compound & symmetry & theory & result \\
\hline
Sc2CH2 & P-3m1, trigonal & r2SCAN & Sc 3d PDOS per atom integrated over occupied states 1.7; C 2p PDOS per atom integrated over occupied states 3.5; occupied C 2p band center relative to the Fermi level -1.65 eV; H 1s PDOS per atom integrated over occupied states 1.3; occupied H 1s band center relative to the Fermi level -4.73 eV \\
Sb5O7I & P21/c & r²SCAN+rVV10 & I 5p PDOS per atom integrated over occupied states 5.5; occupied I 5p band center relative to the valence band maximum -0.64 eV \\
CoLa2Sb4 & P-4m2, tetragonal & r²SCAN+rVV10 & La 5d PDOS per atom integrated over occupied states 2.2; La 4f PDOS per atom integrated over occupied states 0.2; occupied La 4f band center relative to the Fermi level -1.51 eV; Co 3d PDOS per atom integrated over occupied states 7.8; occupied Co 3d band center relative to the Fermi level -2.53 eV; Sb 5s PDOS per atom integrated over occupied states 1.6 \\
tetragonal Pb2CsBr5 & - & r²SCAN+rVV10 & Cs 5p PDOS per atom integrated over occupied states 6.0; occupied Cs 5p band center relative to the valence band maximum -6.44 eV; Pb 6s PDOS per atom integrated over occupied states 2.0; occupied Pb 6s band center relative to the valence band maximum -6.32 eV; Pb 6p PDOS per atom integrated over occupied states 1.4; Br 4p PDOS per atom integrated over occupied states 5.5 \\
In2Ag7Mg3 & I4/mmm, tetragonal & r2SCAN & Ag 4d PDOS per atom integrated over occupied states 9.8; occupied Ag 4d band center relative to the Fermi level -5.31 eV; In 5s PDOS per atom integrated over occupied states 1.5; occupied In 5s band center relative to the Fermi level -6.12 eV; In 5p PDOS per atom integrated over occupied states 3.2; occupied In 5p band center relative to the Fermi level -3.06 eV \\
GaCuPtMn & F-43m, cubic & r2SCAN & Mn 3d PDOS per atom integrated over occupied states 5.5; occupied Mn 3d band center relative to the Fermi level -3.15 eV; Pt 5d PDOS per atom integrated over occupied states 9.1; occupied Pt 5d band center relative to the Fermi level -4.01 eV; Cu 3d PDOS per atom integrated over occupied states 9.7; occupied Cu 3d band center relative to the Fermi level -3.32 eV \\
Cr3Sc2Ge4 & P2_1/c, monoclinic & r2SCAN & Sc 3d PDOS per atom integrated over occupied states 1.9; occupied Sc 3d band center relative to the Fermi level -2.26 eV; Cr 3d PDOS per atom integrated over occupied states 5.1; occupied Cr 3d band center relative to the Fermi level -2.13 eV; Ge 4s PDOS per atom integrated over occupied states 1.4; occupied Ge 4s band center relative to the Fermi level -9.25 eV \\
Tc2Ce2Si2C & C2/m, monoclinic & r2SCAN & Si 3p PDOS per atom integrated over occupied states 2.8; occupied Si 3p band center relative to the Fermi level -2.84 eV; C 2p PDOS per atom integrated over occupied states 3.0; occupied C 2p band center relative to the Fermi level -3.71 eV \\
Zn8Ni4Zr & I4/mmm, tetragonal & r2SCAN & Zr 4d PDOS per atom integrated over occupied states 3.6; occupied Zr 4d band center relative to the Fermi level -2.09 eV; Ni 3d PDOS per atom integrated over occupied states 9.0; occupied Ni 3d band center relative to the Fermi level -1.83 eV; Zn 3d PDOS per atom integrated over occupied states 10; occupied Zn 3d band center relative to the Fermi level -7.42 eV \\
C7H10I2N2OSe & P-1 & r²SCAN+rVV10 & N 2p PDOS per atom integrated over occupied states 3.3; occupied N 2p band center relative to the valence band maximum -6.85 eV; Se 4p PDOS per atom integrated over occupied states 4.0; occupied Se 4p band center relative to the valence band maximum -2.12 eV; I 5p PDOS per atom integrated over occupied states 5.1; occupied I 5p band center relative to the valence band maximum -1.33 eV \\
CsCuCo2Cl8 & R-3 & r²SCAN+U+rVV10 & Cs 5p PDOS per atom integrated over occupied states 6.0; occupied Cs 5p band center relative to the valence band maximum -6.12 eV; Cu 3d PDOS per atom integrated over occupied states 9.2; occupied Cu 3d band center relative to the valence band maximum -3.50 eV; Co 3d PDOS per atom integrated over occupied states 7.2; occupied Co 3d band center relative to the valence band maximum -3.07 eV \\
Pt2Y3 & P4/mbm, tetragonal & r2SCAN & Y 4d PDOS per atom integrated over occupied states 2.0; occupied Y 4d band center relative to the Fermi level -2.45 eV; Pt 5d PDOS per atom integrated over occupied states 9.0; occupied Pt 5d band center relative to the Fermi level -3.62 eV \\
Hf2TiRh4As4 & Pm & r2SCAN & As 4s PDOS per atom integrated over occupied states 1.5; occupied As 4s band center relative to the Fermi level -12.17 eV; As 4p PDOS per atom integrated over occupied states 3.6; occupied As 4p band center relative to the Fermi level -4.42 eV \\
Ir2RhLaB2 & Cmmm, orthorhombic & r2SCAN & La 5d PDOS per atom integrated over occupied states 2.1; occupied La 5d band center relative to the Fermi level -3.47 eV; La 4f PDOS per atom integrated over occupied states 0.3; occupied La 4f band center relative to the Fermi level -2.39 eV; Rh 4d PDOS per atom integrated over occupied states 8.1; occupied Rh 4d band center relative to the Fermi level -3.21 eV \\
AlAu2Cu2MgSc2 & P-4m2, tetragonal & r2SCAN & Al 3p PDOS per atom integrated over occupied states 2.8; occupied Al 3p band center relative to the Fermi level -3.29 eV \\
V2MnCo9 & P4/mmm & r2SCAN & V 3d PDOS per atom integrated over occupied states 3.9; occupied V 3d band center relative to the Fermi level -2.85 eV; Mn 3d PDOS per atom integrated over occupied states 5.8; occupied Mn 3d band center relative to the Fermi level -2.32 eV; Co 3d PDOS per atom integrated over occupied states 7.8; occupied Co 3d band center relative to the Fermi level -2.65 eV \\
MnHg3Br8 & R-3m, rhombohedral & r²SCAN+U+rVV10 & Hg 5d PDOS per atom integrated over occupied states 10; occupied Hg 5d band center relative to the valence band maximum -5.73 eV; Mn 3d PDOS per atom integrated over occupied states 5.2; occupied Mn 3d band center relative to the valence band maximum -3.15 eV; Br 4p PDOS per atom integrated over occupied states 5.5; occupied Br 4p band center relative to the valence band maximum -1.84 eV \\
LaGdV2O8 & I-4m2 & r2SCAN & La 5d PDOS per atom integrated over occupied states 1.1; occupied La 5d band center relative to the valence band maximum -2.41 eV; La 4f PDOS per atom integrated over occupied states 0.2; occupied La 4f band center relative to the valence band maximum -1.45 eV; Gd 5d PDOS per atom integrated over occupied states 1.1; occupied Gd 5d band center relative to the valence band maximum -2.41 eV \\
In2Ni6Sc3 & Im-3m, cubic & r2SCAN & In 5p PDOS per atom integrated over occupied states 2.7; occupied In 5p band center relative to the Fermi level -3.24 eV \\
MgCu2K2Se4 & C2/m, monoclinic & r2SCAN & K 3p PDOS per atom integrated over occupied states 6.0; occupied K 3p band center relative to the Fermi level -13.74 eV; Cu 3d PDOS per atom integrated over occupied states 9.6; occupied Cu 3d band center relative to the Fermi level -2.30 eV; Se 4p PDOS per atom integrated over occupied states 5.1; occupied Se 4p band center relative to the Fermi level -2.22 eV \\
ZnTmCsSe3 & Cmcm, orthorhombic & r²SCAN+rVV10 & Cs 5p PDOS per atom integrated over occupied states 6.0; occupied Cs 5p band center relative to the valence band maximum -8.00 eV; Tm 5d PDOS per atom integrated over occupied states 1.9; Zn 3d PDOS per atom integrated over occupied states 10; occupied Zn 3d band center relative to the valence band maximum -6.46 eV; Se 4p PDOS per atom integrated over occupied states 4.9 \\
NiFeTa & Imma, orthorhombic & r2SCAN & Ta 5d PDOS per atom integrated over occupied states 4.1; occupied Ta 5d band center relative to the Fermi level -2.59 eV; Fe 3d PDOS per atom integrated over occupied states 6.7; occupied Fe 3d band center relative to the Fermi level -2.87 eV; Ni 3d PDOS per atom integrated over occupied states 8.8; occupied Ni 3d band center relative to the Fermi level -2.58 eV \\
AuAgCs4O & P2_1/m, monoclinic & r2SCAN & O 2p PDOS per atom integrated over occupied states 5.4; occupied O 2p band center relative to the valence band maximum -0.25 eV \\
OsBr6Cl & C2/c & r²SCAN+rVV10 & Os 5d PDOS per atom integrated over occupied states 6.1; occupied Os 5d band center relative to the valence band maximum -3.45 eV; Br 4p PDOS per atom integrated over occupied states 5.1; occupied Br 4p band center relative to the valence band maximum -2.20 eV; Cl 3p PDOS per atom integrated over occupied states 5.1; occupied Cl 3p band center relative to the valence band maximum -2.73 eV \\
GaIn2F5 & P4/mmm, tetragonal & r2SCAN & In 5s PDOS per atom integrated over occupied states 1.8; occupied In 5s band center relative to the valence band maximum -1.27 eV; In 5p PDOS per atom integrated over occupied states 0.4; occupied In 5p band center relative to the valence band maximum -3.73 eV; Ga 4s PDOS per atom integrated over occupied states 0.4; occupied Ga 4s band center relative to the valence band maximum -7.31 eV \\
Sb3AsS6 & Pmc21 & r²SCAN+rVV10 & Sb 5s PDOS per atom integrated over occupied states 1.9; occupied Sb 5s band center relative to the valence band maximum -8.08 eV; Sb 5p PDOS per atom integrated over occupied states 2.4; As 4s PDOS per atom integrated over occupied states 1.9; occupied As 4s band center relative to the valence band maximum -10.19 eV; As 4p PDOS per atom integrated over occupied states 2.6 \\
C15H10CsNO5 & P2_1, monoclinic & r²SCAN+rVV10 & Cs 5p PDOS per atom integrated over occupied states 6.0; occupied Cs 5p band center relative to the valence band maximum -6.20 eV; C 2p PDOS per atom integrated over occupied states 2.6; occupied C 2p band center relative to the valence band maximum -5.10 eV; O 2p PDOS per atom integrated over occupied states 4.7; occupied O 2p band center relative to the valence band maximum -2.89 eV \\
FeYb2C4 & Ibam, orthorhombic & r2SCAN & Yb 5d PDOS per atom integrated over occupied states 1.8; Yb 4f PDOS per atom integrated over occupied states 13.5; occupied Yb 4f band center relative to the Fermi level -0.59 eV; Fe 3d PDOS per atom integrated over occupied states 6.6; occupied Fe 3d band center relative to the Fermi level -2.85 eV; C 2p PDOS per atom integrated over occupied states 3.2 \\
In2PtBa3 & C2/c, monoclinic & r2SCAN & In 5p PDOS per atom integrated over occupied states 2.9; occupied In 5p band center relative to the Fermi level -1.46 eV \\
PbAu2P2 & Cmcm, orthorhombic & r2SCAN & Au 5d PDOS per atom integrated over occupied states 9.5; occupied Au 5d band center relative to the Fermi level -5.01 eV; Pb 6s PDOS per atom integrated over occupied states 1.9; occupied Pb 6s band center relative to the Fermi level -8.32 eV; Pb 6p PDOS per atom integrated over occupied states 2.4; occupied Pb 6p band center relative to the Fermi level -2.78 eV \\
Rh3MnSr2As4 & P-4m2, tetragonal & r2SCAN & Mn 3d PDOS per atom integrated over occupied states 5.6; occupied Mn 3d band center relative to the Fermi level -3.24 eV; Rh 4d PDOS per atom integrated over occupied states 8.5; occupied Rh 4d band center relative to the Fermi level -2.60 eV; As 4s PDOS per atom integrated over occupied states 1.7; occupied As 4s band center relative to the Fermi level -11.58 eV \\
GaV9Ge2 & Pmmm, orthorhombic & r2SCAN & Ge 4s PDOS per atom integrated over occupied states 1.3; occupied Ge 4s band center relative to the Fermi level -9.64 eV; Ge 4p PDOS per atom integrated over occupied states 3.3; occupied Ge 4p band center relative to the Fermi level -3.64 eV \\